Simulation summary

compound	symmetry	system	functional	result
PbCl4	P-43m	-	r2SCAN+rVV10	ΔE_f -0.84 eV atom⁻¹
titanium copper hydride (Ti2CuH2)	I4/mmm, No. 139	-	r2SCAN meta-GGA	site magnetic moment (max.) 0.18 Bohr magnetons; spontaneous magnetization 0.00 T; magnitude of the spin polarization at the Fermi level 0.0 %; E(lowest non-FM order) − E(FM) -14 meV per magnetic atom
CaPdF4	I4/mcm	temperature: 300	Boltzmann equation in PET-MAD, on a structure that the potential relaxed and DFT didn't	mean lattice thermal conductivity κ_L at 300 K (BTE, machine learning potential) 5.55 W/m-K; largest eigenvalue of the κ_l tensor at 300 K (MLIP + BTE) 6.19 W/m-K; lowest principal lattice thermal conductivity (LTC) at 300 K from a phonon BTE calculation with a machine learning potential (MLP) 5.23 W/m-K; anisotropy factor κ_lat(max)/κ_lat(min) at T = 300 K from the BTE with MLIP force constants 1.18; mean lattice contribution to the thermal conductivity at 300 K with all elements monoisotopic (Boltzmann equation, machine-learnt potential) 5.58 W/m-K; MLIP-predicted mean relative line width of the phonon modes at 300 K from the Peierls-Boltzmann equation 2.5 %
SnAsBr	P3m1, No. 156	-	HSE06 hybrid DFT	calculated band-gap energy 1.87 eV